DFT results

[vdW-DF3-opt1] SnTi₃ (space group #221), under uniaxial strain of +1% in the [111] direction: average DOS within approximately ±0.2 eV of the Fermi level = 1.486 states/eV per atom, energy difference ΔE with respect to the unstrained lattice = 1.098 meV/atom, longitudinal stress in uniaxial tension (+) or compression (−) = 2.103 GPa
[GGA-PBEsol] Pd₅CuTi₂ (space group #139), (001) in-plane biaxial strain of -3.6% (remark: doubtful: two programs disagree under PBEsol): average DOS within approximately ±0.2 eV of the Fermi level = 1.030 states/eV per atom